| compound | space group | functional | remark | result |
|---|---|---|---|---|
| ordered Hg0.5Mg0.5Se0.75Te0.25 | #115 | WC | without LO-TO splitting | highest phonon wavenumber at q = 0 (without LO–TO splitting) 292 1/cm |
| Ga2Al2N3As | Cmm2 | optB86b-vdW | - | computed bandgap energy 0.00 eV |